Calculated properties

model structure 2 for the SiO2-on-Si(001) system, Si atom (bonded to 4 Si at 2.32 to 2.40 Å; 1.2 Å into the Si from the interface) in a stack by PBEsol ΔSCF on HSE06 geometries (remark: atoms' shifts narrowly missed their lab check; one small model of the interface; the frozen core made Si's shifts 12% too large in test molecules) -> E_B − ⟨E_B⟩ for Si 2p (average taken inside the Si layer) -0.09 eV, initial-state component of the Si 2p chemical shift from the mean peak position inside the silicon -0.23 eV, screening contribution to the Si 2p binding energy shift relative to the average in the interior of the Si layer 0.14 eV